First-principles data

SevenNet-l3i5+D3(BJ) (machine-learned potential) predicts that Cu2LaSbO2SSe (space group No. 44) has an isotropic aggregate V_S of 2.283 km/s and an elastic-constant Debye temperature T_D of 300.6 K.

optPBE-vdW gives Ga2AlBAs4 (space group R3m) a calculated HOMO-LUMO gap of 0.150 eV.